At the r2SCAN on HSE06 geometries level, Cd_Ge in diamond-cubic germanium (space group Fd-3m, no. 227) (at the measured lattice, charge 0, spin 1, about C3v symmetry, nucleus: Ge with 4 Ge at 2.44 to 2.45 Å, 3.93 Å from the atom with the most spin, mean of 3 alike) (remark: probably depends on the cell's size; sensitive to the k-mesh; the isotropic part lacks core polarization) shows an isotropic ⁷³Ge hyperfine coupling a of -1.51 MHz and an axial ⁷³Ge hyperfine coupling b (A∥ = a + 2b) of -0.70 MHz. According to PBEsol on HSE06 geometries, Fe_Ge in tetragonal germanium dioxide (charge 0, spin 1, about D2h symmetry, nucleus: Ge with 6 O at 1.87 to 1.91 Å, 2.86 Å from the atom with the most spin, mean of 2 alike) (remark: the isotropic part lacks core polarization) has an isotropic ⁷³Ge hyperfine coupling a of 4.54 MHz and an axial ⁷³Ge hyperfine coupling b (A∥ = a + 2b) of -0.09 MHz.